r2SCAN+D3(BJ) run on Ta₂NiS₆ (#12) finished: lattice constant a = 11.87 Å, lattice constant b = 3.278 Å, lattice constant c = 9.859 Å, density = 5.989 g/cm³, mean distance to the nearest neighbour = 2.316 Å, β of the conventional cell = 117.6 °
DFT-HSE06 run on CaRbF₃ (#127) finished: lattice constant a = 6.302 Å, lattice constant c = 4.498 Å, density = 3.394 g/cm³, mean distance to the nearest neighbour = 2.392 Å, shortest distance between two atoms = 2.247 Å [measured: CaRbF3 (cubic perovskite, Pm-3m): density 3.429 g/cm³ (298 K, X-ray density)]
DFT-r2SCAN run on Al₂Ga₂P₃Sb (#156), substitutional Ge on the Al site (GeAl) (next to 3 P and 1 Sb), 25% Ge substitution finished: lattice constant a = 4.008 Å, lattice constant c = 12.98 Å, mean distance from the doped site to its 4 nearest neighbours = 2.461 Å, change in volume per atom = 0.832 %
DFT-r2SCAN run on SnLa₄Sb₂ (#122), substitutional In on the Sn site (InSn), sublattice concentration 1/4 finished: lattice constant a = 9.760 Å, lattice constant c = 9.788 Å, mean distance from the doped site to its 8 nearest neighbours = 3.392 Å, change in volume per atom = 0.164 %
DFT-r2SCAN run on Ni₃La₄O₈ (#69) finished: lattice constant a = 5.559 Å, lattice constant b = 5.562 Å, lattice constant c = 26.30 Å
DFT-r2SCAN run on Mg₂Si (#62), substitutional Pb on the Mg site (PbMg) (12-fold site), sublattice concentration 1/16 finished: lattice constant a = 7.020 Å, lattice constant b = 4.226 Å, lattice constant c = 8.101 Å, mean distance from the doped site to its 12 nearest neighbours = 3.122 Å, change in volume per atom = 2.434 %
DFT-r2SCAN run on La3BiO3 (C2/m) finished: lattice constant a = 13.94 Å, lattice constant b = 4.168 Å, lattice constant c = 12.40 Å
DFT-r2SCAN run on PtMnGe (#187), substitutional Ag on the Pt site (AgPt), sublattice concentration 1/12 finished: lattice constant a = 4.278 Å, lattice constant c = 2.945 Å, mean distance from the doped site to its 3 nearest neighbours = 2.525 Å, change in volume per atom = 0.586 %
DFT-r2SCAN run on Zn₆SSe₂Te₃ (#156) finished: lattice constant a = 4.140 Å, lattice constant c = 20.25 Å
DFT-r2SCAN run on WTi₄Ge₃ (#140) finished: lattice constant a = 9.915 Å, lattice constant c = 5.110 Å, density = 7.844 g/cm³, mean distance to the nearest neighbour = 2.611 Å, shortest distance between two atoms = 2.555 Å
DFT-r2SCAN run on Nb₂TiMgO₈ (#5) finished: lattice constant a = 6.544 Å, lattice constant b = 10.66 Å, lattice constant c = 4.848 Å
DFT-r2SCAN run on Cu₂Ca₃ (#127) finished: lattice constant a = 7.743 Å, lattice constant c = 4.363 Å
DFT-r2SCAN run on V₂NbHfC₄ (#160), substitutional B on the C site (B_C) (site 8 of 8), 12.5% B substitution finished: lattice constant a = 3.108 Å, lattice constant c = 60.23 Å, mean distance from the doped site to its 6 nearest neighbours = 2.211 Å, change in volume per atom = 1.036 %
DFT-r2SCAN run on HfSiC₂ (#115), substitutional P on the Si site (PSi), sublattice concentration 1/8 finished: lattice constant a = 3.269 Å, lattice constant c = 4.861 Å, mean distance from the doped site to its 4 nearest neighbours = 1.845 Å, change in volume per atom = -0.579 %
DFT-r2SCAN run on AlIn₃As₂Sb₂ (#6), substitutional Pb on the In site (PbIn) (site 3 of 3), sublattice concentration 1/12 finished: lattice constant a = 7.658 Å, lattice constant b = 4.444 Å, lattice constant c = 7.674 Å, mean distance from the doped site to its 4 nearest neighbours = 2.869 Å, change in volume per atom = 1.272 %
DFT-r2SCAN run on BiSc₄S₂ (#11), substitutional Sn on the Bi site (SnBi), sublattice concentration 1/4 finished: lattice constant a = 3.841 Å, lattice constant b = 12.44 Å, lattice constant c = 6.386 Å, mean distance from the doped site to its 8 nearest neighbours = 3.022 Å, change in volume per atom = -0.295 %
DFT-r2SCAN run on Ru2CoCuAl2 (P4/mmm) finished: lattice constant a = 2.896 Å, lattice constant c = 8.903 Å, density = 8.418 g/cm³, mean distance to the nearest neighbour = 2.515 Å, shortest distance between two atoms = 2.480 Å
rVV10 run on AsOF (P21), Se substituting for O, 8.33% Se finished: lattice constant a = 4.084 Å, lattice constant b = 4.579 Å, lattice constant c = 5.528 Å, mean distance from the doped site to its 2 nearest neighbours = 2.457 Å, change in volume per atom = 3.705 %
DFT-r2SCAN run on SiSn (#216), substitutional Sb on the Sn site (SbSn), sublattice concentration 1/16 finished: lattice constant a = 6.029 Å, mean distance from the doped site to its 4 nearest neighbours = 2.645 Å, change in volume per atom = 0.669 %
DFT-r2SCAN run on RhNaK₂H₆ (#164), substitutional Ca on the K site (CaK), sublattice concentration 1/12 finished: lattice constant a = 5.737 Å, lattice constant c = 5.640 Å, mean distance from the doped site to its 9 nearest neighbours = 2.533 Å, change in volume per atom = -2.603 %
DFT-r2SCAN run on In3GaAl4As8 (Cm) finished: lattice constant a = 27.04 Å, lattice constant b = 4.122 Å, lattice constant c = 7.149 Å
DFT-r2SCAN run on Al₂GaCu₉ (#123), substitutional Cd on the Al site (CdAl), sublattice concentration 1/8 finished: lattice constant a = 3.656 Å, lattice constant c = 10.97 Å, mean distance from the doped site to its 12 nearest neighbours = 2.650 Å, change in volume per atom = 1.044 %
DFT-HSE06 run on Sr₃B₂O₆ (#167), substitutional Ge on the B site (GeB), sublattice concentration 1/8 finished: lattice constant a = 9.092 Å, lattice constant c = 12.79 Å, mean distance from the doped site to its 3 nearest neighbours = 1.765 Å, change in volume per atom = 1.913 %
DFT-r2SCAN run on Mo₃Ta (#123), substitutional vanadium on the Mo site (site 1 of 4), sublattice concentration 1/24 finished: lattice constant a = 3.175 Å, lattice constant c = 12.77 Å, mean distance from the doped site to its 8 nearest neighbours = 2.756 Å, change in volume per atom = -0.427 %
DFT-HSE06 run on Pb3S2Te (C2/m) finished: lattice constant a = 7.575 Å, lattice constant b = 13.05 Å, lattice constant c = 4.330 Å, density = 7.695 g/cm³, mean distance to the nearest neighbour = 2.994 Å, mean distance from S to its 6 nearest neighbours = 3.036 Å
DFT-r2SCAN run on Cu2CdSnTe4 (I-42m), S substituting for Te, 25% S finished: lattice constant a = 6.088 Å, lattice constant c = 12.00 Å, mean distance from the doped site to its 4 nearest neighbours = 2.419 Å, change in volume per atom = -8.155 %
DFT-r2SCAN run on MgPt4Zn3 (I4/mmm) finished: lattice constant a = 4.073 Å, lattice constant c = 13.92 Å
DFT-r2SCAN run on SnNa₂F₆ (#162), substitutional Pb on the Na site (PbNa), sublattice concentration 1/6 finished: lattice constant a = 5.610 Å, lattice constant c = 4.771 Å, mean distance from the doped site to its 6 nearest neighbours = 2.440 Å, change in volume per atom = 7.423 %
r2SCAN+rVV10 run on SnSb2Te4 (R-3m), Lu substituting for Sb, 1 in 8 finished: lattice constant a = 4.332 Å, lattice constant c = 42.27 Å, mean distance from the doped site to its 6 nearest neighbours = 3.038 Å, change in volume per atom = 0.405 %
DFT-r2SCAN run on NiTi₃Ge₂Si₂ (#6) finished: lattice constant a = 4.921 Å, lattice constant b = 3.623 Å, lattice constant c = 6.830 Å
DFT-r2SCAN run on RbPS₃ (#71), substitutional Sn on the P site (SnP), sublattice concentration 1/8 finished: lattice constant a = 6.992 Å, lattice constant b = 8.760 Å, lattice constant c = 9.403 Å, mean distance from the doped site to its 4 nearest neighbours = 2.399 Å, change in volume per atom = 1.650 %
DFT-r2SCAN run on In₄AsSb₃ (#156) finished: lattice constant a = 4.547 Å, lattice constant c = 14.98 Å